DFT results

When Na2Li2Ca4SbAsP2 (space group Pm) is calculated with HSE06, the average nearest-neighbor distance around As (CN = 8) is 2.944 Å and the average nearest-neighbor distance around Sb (CN = 8) is 3.017 Å.
When NaLiCa2AsP (space group Pm) is calculated with HSE06, the average nearest-neighbor distance around As (CN = 8) is 2.920 Å.